r2SCAN run on orthorhombic MnGaSi (manganese gallium silicide) [Pnma] finished: ΔEf = -0.07 eV per atom
rev-vdW-DF2 run on TiHfSn2S8 [P2/m] finished: ΔEf = -0.99 eV per atom
PET-MAD-S 1.6+D3(BJ) (machine-learned potential) run on tetragonal ScB4As5 [I-4] finished: ΔEf = -0.02 eV per atom
r2SCAN run on trigonal Sr3Mg2Ag2As4 (strontium magnesium silver arsenide) [P-3m1] finished: ΔEf = -1.03 eV per atom
PBEsol run on tetragonal Mn2Fe3Pt2Ni3 intermetallic [P4/mmm] (remark: doubtful) finished: ΔEf = -0.06 eV per atom
r2SCAN run on tetragonal Ag2CuNTe4 [P-421m] finished: ΔEf = 0.32 eV per atom
PBEsol run on triclinic FeCoCl3I [P1] finished: ΔEf = -0.51 eV per atom
MACE-MPA-0 (machine-learned potential) run on trigonal TiSn2O6 (titanium tin oxide) [P-31c] finished: ΔEf = -2.18 eV per atom
PBEsol run on monoclinic PtTi intermetallic [C2/m] finished: ΔEf = -0.86 eV per atom
rVV10 run on triclinic Mo2Se3Te [P-1], ordered P-1 structure with 41% unlike-atom pairs finished: ΔEf = -0.42 eV per atom
HSE06 run on orthorhombic Mn3Al2Ge (manganese aluminum germanide) [Cmmm] (remark: doubtful: it includes the strain energy of another functional's geometry) finished: ΔEf = 0.10 eV per atom
PET-OMat-S (machine-learned potential) run on orthorhombic Sc2Co2Al intermetallic [Immm] finished: ΔEf = -0.48 eV per atom